Calculated properties

the gas-phase dissociative ionization e⁻ + SiMe2(OSiMe3)2 → SiMe2(OSiMe3) + OSiMe3⁺ (rearranged) + 2 e⁻ (parent molecule: octamethyltrisiloxane) was studied in ωB97M-V//ωB97X-D3(BJ) (remark: not checked against measurements), where its 0 K thermochemical threshold energy equals 12.07 eV.
the gas-phase dissociative ionization e⁻ + SiF(NHMe) → SiF⁺ + NHMe + 2 e⁻ was studied in ωB97M-V//ωB97X-D3(BJ) (remark: not checked against measurements), where its 0 K thermochemical threshold energy equals 11.60 eV.
the ReO3⁺ + NH2 + 2e⁻ channel in electron ionization of gas-phase ReO3(NH2) was studied in r2SCAN-D4//ωB97X-D3(BJ) (remark: not checked against measurements), where its 0 K thermochemical threshold energy equals 14.50 eV.
Within CCSD(T)//ωB97X-D3(BJ), the gas-phase dissociative electron attachment e⁻ + StBu → (CH3)2CS⁻ + CH3 (parent molecule: tert-butanethiyl radical) (remark: not checked against measurements) is found to have a 0 K thermochemical threshold energy of 1.13 eV.
dissociative electron attachment to gas-phase TiHCl yielding TiCl⁻ + H was studied in CCSD(T)//ωB97X-D3(BJ) (remark: not checked against measurements), where its 0 K thermochemical threshold energy equals 1.60 eV.
the gas-phase dissociative electron attachment e⁻ + ScCl2(OMe) → ScCl2 + OCH3⁻ was studied in ωB97M-V//ωB97X-D3(BJ) (remark: not checked against measurements; unsure, as CCSD(T) disagrees), where its 0 K thermochemical threshold energy equals 3.51 eV.
Within PBE0-D3(BJ)//ωB97X-D3(BJ), the gas-phase dissociative electron attachment e⁻ + VF → V + F⁻ (remark: not checked against measurements; a ground state's spin is unsure) is found to have a 0 K thermochemical threshold energy of 2.70 eV.
Within CCSD(T)//ωB97X-D3(BJ), ion-pair dissociation of gaseous AlS into Al⁺ and S⁻ by electron impact (remark: not checked against measurements) is found to have a 0 K thermochemical threshold energy of 8.05 eV.